With vdW-DF-C09, we obtain for Zn3Cu2 (space group R-3m) a mean atomic volume of 12.4 Å³/atom.